Simulation summary

When Sn3Ge2Si (space group P3m1) is calculated with PBEsol, the volume per atom is 28 Å³ per atom.

When rhombohedral Rh2CoPtAl4 (space group R-3m) (+1% biaxial strain parallel to (0001)) is calculated with r2SCAN, the magnetic moment is 0.2 μB per atom.